Calculated properties

With LAK on r2SCAN geometries, we obtain for an O atom (bonded to 2 In and 2 Ga; 2.43 Å from the defect) at interstitial H (charge +1; as a hydroxyl; nearest metals Zn at 2.2 Å, Ga at 2.3 Å, In at 2.4 Å, In at 2.6 Å and Zn at 2.7 Å) in InGaZnO₄ in the amorphous state (remark: such values missed their lab check; a learned potential made the glass) an electric quadrupole coupling constant C_Q of the O-17 nucleus of 2.53 MHz.